r²SCAN gives La₂Pt₄Ga₃ (Cmce) an optical absorption per unit volume of a small spherical particle in water between 400 and 700 nm of 16 μm²/μm³ and an optical absorption per unit volume of a small spherical particle in water between 700 and 1350 nm of 5.4 μm²/μm³.